Calculated properties

Within r2SCAN broken-symmetry total energies, NV⁻ in strained 3C-SiC (ε = (+0.8, +0.8, 0)%, [¹³C] = 2.5%, [²⁹Si] = 2.5%) is found to have a singlet–triplet gap (E_S − E_T) of 0.19 eV.
Within r2SCAN broken-symmetry total energies, NV (charge state −1) in diamond with a C-13 isotope fraction of 3.55% under an applied strain of (−1.5, +1.5, 0)% is found to have a singlet–triplet gap (E_S − E_T) of 0.25 eV.